{"formula": "tetragonal CuGa3P2S2", "sg": "P-4m2, tetragonal", "xc": "DFT-PBEsol", "remark": "doubtful", "mean electronic dielectric constant ε∞": 10.01, "average lattice thermal conductivity at 300 K [W/mK]": 18.03, "lattice contribution to the thermal conductivity normal to the c axis at 300 K [W/mK]": 20.20, "lattice thermal conductivity κL along c at 300 K [W/mK]": 13.70, "isotopically pure lattice thermal conductivity κ_pure at 300 K, averaged over x, y and z [W/mK]": 18.37, "n∞ (orientational average)": 3.164}